{"formula": "V3Ta2TiC6", "sg": "P4mm", "xc": "hybrid DFT (HSE06)", "E_f [eV per atom]": -0.66}
{"formula": "AgLaZnIn2", "sg": "#119", "xc": "DFT (r2SCAN)", "E_f [eV per atom]": -0.41}
{"formula": "In2GaAsBi2", "sg": "Cm", "xc": "PET-OMat-S (machine-learned potential)", "E_f [eV per atom]": 0.05}
{"formula": "Sb2AlAs3", "sg": "#164", "xc": "MS1", "E_f [eV per atom]": -0.03}
{"formula": "Cd2SbAsS4Br2", "sg": "#8", "xc": "MACE-MPA-0 (machine-learned potential)", "E_f [eV per atom]": -0.52}
{"formula": "HfTi3Ta4Ge4", "sg": "I4mm", "xc": "DFT (PBEsol)", "E_f [eV per atom]": -0.51}
{"formula": "Au2SnGeTe4", "sg": "#42", "xc": "DFT (r2SCAN)", "E_f [eV per atom]": -0.01}
{"formula": "PtPdGeSi", "sg": "Pmn21", "xc": "MACE-MPA-0 (machine-learned potential)", "E_f [eV per atom]": -0.56}